Simulation summary

Calculations on AuHfIn in Cmcm, no. 63 with PET-MAD-S 1.6 (machine-learned potential) yield a formation energy from the elements of -0.4 eV per atom. Calculations on Mg2Pd3Sc4Zn3 in Imm2, no. 44 with r²SCAN+SOC (remark: doubtful: it includes the strain energy of another functional's geometry) yield a formation energy from the elements of -0.6 eV per atom. Calculations on PdPtYZr in F-43m, no. 216 with MACE-MPA-0 (machine-learned potential) yield a formation energy from the elements of -0.9 eV per atom. Calculations on W2VC2Si in Amm2 with MACE-MPA-0 (machine-learned potential) yield a formation energy from the elements of 0.0 eV per atom.